compound; system; method; remark; Bader effective charge of that N [e]
N on O's site in amorphous Ga-Zn oxide (Ga:Zn = 5:1); charge 0, with N bonded to Ga at 1.85 Å, Ga at 1.94 Å, Zn at 1.98 Å; r²SCAN; a learned potential made the glass; -1.18